First-principles data

PBEsol run on hydroxylated (101) face of α-cristobalite SiO2 with 4.9 OH nm⁻² present as single silanols, band of the antisymmetric C-H stretch of CH3 bonded to C (12 modes per cell) at the reacting site after the step O-H* + Mo(NtBu)2(NMe2)2 → O-Mo(NtBu)2(NMe2)* + HNMe2, 1.6 nm² cell (remark: such values missed their lab check in r2SCAN+rVV10; the product may have lower forms) finished: harmonic wavenumber (intensity-weighted mean) = 3036 cm-1